First-principles data

| Compound | System | Functional | Remark | Average phonon-defect scattering rate at 2 THz due to force-constant changes only [ns⁻¹] | Average phonon-defect scattering rate at 3 THz due to force-constant changes only [ns⁻¹] | Average phonon-defect scattering rate at 4 THz due to force-constant changes only [ns⁻¹] | Average phonon-defect scattering rate at 6 THz due to force-constant changes only [ns⁻¹] | Average phonon-defect scattering rate at 8 THz due to force-constant changes only [ns⁻¹] | Average phonon-defect scattering rate at 12 THz due to force-constant changes only [ns⁻¹] |
|---|---|---|---|---|---|---|---|---|---|
| 4H-silicon carbide | Au-on-C substitution, 4H structure, h site of the C sublattice, defect charge +3, 1 × 10^20 defects per cm³, scattering by free carriers omitted | PBEsol (partly with r2SCAN force constants) + T-matrix and Boltzmann transport | the same calculation in r2SCAN missed its lab check on dopants that give free carriers; the defect's scattering is probably a little low; from a small supercell, whose images affect the defect strongly | 0.47 | 3.2 | 31 | 72 | 110 | 99 |